Calculated properties

According to optB88-vdW, ordered Sn₀.₆₂₅Ge₀.₃₇₅ in No. 8 has an energy of formation of 0.06 eV/atom.
According to GGA-PBEsol, MnZn2S3 in I-4m2 has an energy of formation of -0.73 eV/atom.
According to PET-MAD-S 1.6 (machine-learned potential), thallium tin sulfide (Tl₄SnS₄) in No. 215 has an energy of formation of -0.44 eV/atom.
At the DFT-LDA level, LiGaIr4O8 in F-43m (remark: doubtful: it includes the strain energy of another functional's geometry) shows an energy of formation of -1.06 eV/atom.